Computed values

r²SCAN predicts that FeMn3S4 (P-43m) has a nearest-neighbour Fe–S distance of 2.33 Å and a nearest-neighbour Mn–S distance of 2.40 Å.
r2SCAN+rVV10 predicts that AmCdBi2 (I4/mmm) has a nearest-neighbour Cd–Bi distance of 3.08 Å, a shortest Bi–Bi bond length of 3.26 Å and a nearest-neighbour Am–Bi distance of 3.36 Å.
r2SCAN+rVV10 gives AgK5O2Se (P4/mmm) a nearest-neighbour Ag–O distance of 2.00 Å, a nearest-neighbour K–O distance of 2.58 Å and a nearest-neighbour K–Se distance of 3.45 Å.
r²SCAN gives Ga3Mg (Pmm2) a shortest Ga–Ga bond length of 2.83 Å and a nearest-neighbour Mg–Ga distance of 2.88 Å.
r²SCAN gives RhInSn2 (Cmcm) a nearest-neighbour Rh–In distance of 2.78 Å and a nearest-neighbour Rh–Sn distance of 2.79 Å.
r2SCAN+rVV10 gives N3O9Yb (P21/c) a nearest-neighbour N–O distance of 1.22 Å and a nearest-neighbour Yb–O distance of 2.29 Å.
r²SCAN gives Ti2Ta3Al3 (Pmmm) a shortest Al–Al bond length of 2.82 Å, a nearest-neighbour Ta–Al distance of 2.82 Å and a nearest-neighbour Ti–Ta distance of 2.82 Å.
r2SCAN+rVV10 gives AuBi2In6 (P2/m) a nearest-neighbour Au–In distance of 2.80 Å and a nearest-neighbour In–Bi distance of 3.06 Å.
r²SCAN gives Al2IrV (Fm-3m) a nearest-neighbour Ir–Al distance of 2.63 Å and a nearest-neighbour V–Al distance of 2.63 Å.
r2SCAN+rVV10 gives C8H12N2O2 (P21/c) a nearest-neighbour C–H distance of 1.09 Å, a nearest-neighbour O–N distance of 1.29 Å and a nearest-neighbour C–N distance of 1.37 Å.
r²SCAN gives Ba4Mg3Ga2 (C2/m) a nearest-neighbour Mg–Ga distance of 2.92 Å, a shortest Mg–Mg bond length of 3.02 Å and a nearest-neighbour Ba–Ga distance of 3.44 Å.
r2SCAN+U+rVV10 predicts that Br8CrTl5 (Cmmm) has a nearest-neighbour Cr–Br distance of 2.54 Å and a nearest-neighbour Tl–Br distance of 3.22 Å.